Computed values

Be3Nb (space group R-3m, No. 166) by DFT (LDA) → DOS within ~0.4 eV of EF 0.336 states/eV per atom
HfTiAl4 (space group F-43m, No. 216), Al-site Zn, on 1 of 32 sublattice sites by DFT-r2SCAN → DOS within ~0.4 eV of EF 0.369 states/eV per atom
Ti2Ir6B (space group Fm-3m), Sc substituting for Ti, 1 in 8 by DFT-HSE06 → DOS within ~0.4 eV of EF 0.250 states/eV per atom
ScZrSnC (space group P-3m1, No. 164), neutral vacant C site (next to 6 Zr), periodic cell with 32 atoms by DFT-HSE06 → DOS within ~0.4 eV of EF 0.378 states/eV per atom
V2CoGa (space group P4/mmm, No. 123), Co-site Al, on 1 of 8 sublattice sites by DFT-r2SCAN → DOS within ~0.4 eV of EF 0.723 states/eV per atom, spin polarisation in the vicinity of the Fermi level 8.54 %, net spin magnetization integrated over the cell 13.06 μ_B, largest local spin magnetic moment μ_spin 1.615 μ_B
PtZn7 (space group Fm-3m), Ni substituting for Pt, 1 in 4 by DFT-HSE06 → DOS within ~0.4 eV of EF 0.203 states/eV per atom
La2PdSi3 (space group P6/mmm, No. 191), neutral native La interstitial, periodic cell with 24 atoms by DFT-HSE06 → DOS within ~0.4 eV of EF 0.323 states/eV per atom
Hf2Zr4GaSb2 (space group Amm2, No. 38) by BEEF-vdW → DOS within ~0.4 eV of EF 0.458 states/eV per atom, mixing energy relative to Hf6GaSb2 and Zr6GaSb2 in the P-62m structure -27.56 meV/atom
Ta2NbV3N6 (space group P-6, No. 174), neutral Nb-on-Ta antisite defect (site 1 of 2), periodic cell with 36 atoms by r2SCAN+SOC → DOS within ~0.4 eV of EF 0.246 states/eV per atom
HfZrCrMn3 (space group R3m, No. 160) by TM (remark: doubtful) → DOS within ~0.4 eV of EF 0.865 states/eV per atom, spin polarisation in the vicinity of the Fermi level 18.01 %, largest local spin magnetic moment μ_spin 1.357 μ_B
SmRh2 (space group Fd-3m, No. 227) by DFT-HSE06 → DOS within ~0.4 eV of EF 1.537 states/eV per atom, spin polarisation in the vicinity of the Fermi level 75.45 %, largest local spin magnetic moment μ_spin 5.490 μ_B
Ag4Al3 (space group I4mm, No. 107) by DFT-PBEsol → DOS within ~0.4 eV of EF 0.334 states/eV per atom